hybrid DFT (HSE06) run on MgTe [P4₂/mnm, #136], +1% uniaxial strain along [100], other dimensions held finished: average nearest-neighbor distance = 2.788 angstrom, min. Mg–1NN distance = 2.788 angstrom, longest Mg–neighbour distance in the first coordination sphere = 2.824 angstrom
HSE06+D3 run on TiPt₂S₃Se₃ [P3m1, #156], on the lattice of ZrPt2S3Se3 finished: average nearest-neighbor distance = 2.452 angstrom, mean distance d_avg of the 6 nearest atoms from the Ti site = 2.518 angstrom
DFT (PBEsol) run on Cu₂InBi₂ [P2₁/m, #11], on the lattice of Au2InBi2 finished: average nearest-neighbor distance = 2.747 angstrom, average distance from the Cu site to the atoms in its nearest-neighbour shell = 2.917 angstrom
DFT (r2SCAN) run on Nb₃MoRu₂ [P4/mmm, #123], +1.5% uniaxial strain along [001], other dimensions held finished: average nearest-neighbor distance = 2.744 angstrom, min. Mo–1NN distance = 2.748 angstrom, longest Mo–neighbour distance in the first coordination sphere = 2.748 angstrom
DFT (r2SCAN) run on HgO [Pm3̄m, #221], on the lattice of CdO finished: average nearest-neighbor distance = 2.511 angstrom, mean distance d_avg of the 8 nearest atoms from the Hg site = 2.511 angstrom
DFT (r2SCAN) run on Ga3Al2PSb4 [R3m], -3.6% uniaxial strain along [11-20], other dimensions held finished: average nearest-neighbor distance = 2.535 angstrom, min. Al–1NN distance = 2.597 angstrom, longest Al–neighbour distance in the first coordination sphere = 2.654 angstrom
r2SCAN+rVV10 run on PbSnS₂ [Amm2, #38], on the lattice of PbSnSe2 finished: average nearest-neighbor distance = 2.609 angstrom, average distance from the S site to the atoms in its nearest-neighbour shell = 2.897 angstrom
DFT (r2SCAN) run on ordered GaP₀.₅As₀.₅ [P4̄m2, #115], on the lattice of In2PAs finished: average nearest-neighbor distance = 2.588 angstrom, mean distance d_avg of the 4 nearest atoms from the Ga site = 2.601 angstrom
r2SCAN+D3(BJ) run on ZrTi₂S₃Se₃ [Cm, #8], on the lattice of Hf2ZrS3Se3 finished: average nearest-neighbor distance = 2.507 angstrom, mean distance d_avg of the 6 nearest atoms from the Ti site = 2.525 angstrom
hybrid DFT (HSE06) run on ordered W₀.₇₅Mo₀.₂₅O₃ [I4mm, #107], +2% biaxial strain in the (110) plane, other dimensions held finished: average nearest-neighbor distance = 1.812 angstrom, min. O–1NN distance = 1.692 angstrom, longest O–neighbour distance in the first coordination sphere = 1.912 angstrom
DFT (r2SCAN) run on TlGaF₆ [R3̄, #148] (remark: doubtful: two programs disagree under PBEsol) finished: average nearest-neighbor distance = 1.933 angstrom
DFT (r2SCAN) run on Au₄Mg₃ [Immm, #71], on the lattice of Au4Ag3 finished: average nearest-neighbor distance = 2.849 angstrom, mean distance d_avg of the 12 nearest atoms from the Mg site = 2.913 angstrom
hybrid DFT (HSE06) run on Sc6S2OSe6 [Imm2], -3.6% biaxial strain in the (001) plane, other dimensions held finished: average nearest-neighbor distance = 2.343 angstrom, min. Sc–1NN distance = 1.856 angstrom, longest Sc–neighbour distance in the first coordination sphere = 2.585 angstrom
DFT (r2SCAN) run on delafossite AgInO₂, +2.4% shear strain between [11-20] and [0001] finished: average nearest-neighbor distance = 2.108 angstrom, min. Ag–1NN distance = 2.083 angstrom, longest Ag–neighbour distance in the first coordination sphere = 2.083 angstrom
hybrid DFT (HSE06) run on BaLaNO [R3m, #160], -2.4% biaxial strain in the (0001) plane, other dimensions held finished: average nearest-neighbor distance = 2.569 angstrom, min. La–1NN distance = 2.462 angstrom, longest La–neighbour distance in the first coordination sphere = 2.637 angstrom
DFT (PBEsol) run on LiIrNiGa [F4̄3m, #216] finished: average nearest-neighbor distance = 2.508 angstrom, lattice parameter a = 5.791 angstrom, mean distance d_avg of the 8 nearest atoms from the Li site = 2.508 angstrom
DFT (r2SCAN) run on Y₃Hg₄Al₂ [C2/m, #12], on the lattice of Y3Zn4Al2 finished: average nearest-neighbor distance = 2.667 angstrom, mean distance d_avg of the 3 nearest atoms from the Hg site = 2.617 angstrom
DFT (PBEsol) run on AuZn₃ [Pmm2, #25], on the lattice of AuAg3 finished: average nearest-neighbor distance = 2.832 angstrom, mean distance d_avg of the 12 nearest atoms from the Zn site = 2.869 angstrom
DFT (r2SCAN) run on NiPtTe₁₀ [C2/m, #12], +2% biaxial strain in the (001) plane, other dimensions held finished: average nearest-neighbor distance = 2.728 angstrom, min. Ni–1NN distance = 2.603 angstrom, longest Ni–neighbour distance in the first coordination sphere = 2.676 angstrom
DFT (r2SCAN) run on Ca₃Mg [Cmcm, #63], +1.5% uniaxial strain along [001], other dimensions held finished: average nearest-neighbor distance = 3.452 angstrom, min. Ca–1NN distance = 3.447 angstrom, longest Ca–neighbour distance in the first coordination sphere = 4.318 angstrom
DFT (r2SCAN) run on HfNb₃In₂ [P1, #1], -3% biaxial strain in the (001) plane, other dimensions held finished: average nearest-neighbor distance = 2.833 angstrom, min. Hf–1NN distance = 2.849 angstrom, longest Hf–neighbour distance in the first coordination sphere = 3.554 angstrom
DFT (r2SCAN) run on Hf₃TaP₄ [P3m1, #156], on the lattice of Hf3ZrP4 finished: average nearest-neighbor distance = 2.584 angstrom, mean distance d_avg of the 6 nearest atoms from the Ta site = 2.582 angstrom
DFT (r2SCAN) run on WNbPt₂ [Cmmm, #65], on the lattice of WMoPt2 finished: average nearest-neighbor distance = 2.715 angstrom, mean distance d_avg of the 12 nearest atoms from the Nb site = 2.788 angstrom
DFT (r2SCAN) run on epsilon-Cu₃Sn [Pmmn, #59], +1.2% shear strain between [100] and [010] finished: average nearest-neighbor distance = 2.609 angstrom, min. Sn–1NN distance = 2.693 angstrom, longest Sn–neighbour distance in the first coordination sphere = 2.766 angstrom
DFT (r2SCAN) run on Ir₃CuAl₆ [P3m1, #156], +2% biaxial strain in the (0001) plane, other dimensions held finished: average nearest-neighbor distance = 2.513 angstrom, min. Al–1NN distance = 2.444 angstrom, longest Al–neighbour distance in the first coordination sphere = 3.234 angstrom
hybrid DFT (HSE06) run on ordered MgGeSb₀.₅P₀.₅As [P1, #1], on the lattice of Mg2Sn2SbPAs2 finished: average nearest-neighbor distance = 2.561 angstrom, mean distance d_avg of the 4 nearest atoms from the Ge site = 2.548 angstrom
DFT (r2SCAN) run on Nb₅Sb [Cmmm, #65], on the lattice of Nb5Bi finished: average nearest-neighbor distance = 2.882 angstrom, mean distance d_avg of the 14 nearest atoms from the Sb site = 3.113 angstrom
DFT (PBEsol) run on MnFe₂PtPd₂ [P2/m, #10], on the lattice of MnFe2PtNi2 finished: average nearest-neighbor distance = 2.523 angstrom, mean distance d_avg of the 12 nearest atoms from the Pd site = 2.561 angstrom
DFT (r2SCAN) run on ZrAgSn [I4/mmm, #139], on the lattice of ZrAgGe finished: average nearest-neighbor distance = 2.777 angstrom, mean distance d_avg of the 9 nearest atoms from the Sn site = 2.793 angstrom
DFT (r2SCAN) run on IrAgCu2Ga4 [P3m1], on the lattice of IrAgCu2Al4 finished: average nearest-neighbor distance = 2.515 angstrom, average distance from the Ga site to the atoms in its nearest-neighbour shell = 2.804 angstrom
DFT (r2SCAN) run on In8As3Sb5 [C222], on the lattice of In8P3Sb5 finished: average nearest-neighbor distance = 2.887 angstrom, mean distance d_avg of the 4 nearest atoms from the As site = 2.806 angstrom
DFT (r2SCAN) run on ordered V₃Al₀.₅Ga₀.₅ [Amm2, #38], on the lattice of Ta6AlGa finished: average nearest-neighbor distance = 2.572 angstrom, mean distance d_avg of the 14 nearest atoms from the V site = 3.007 angstrom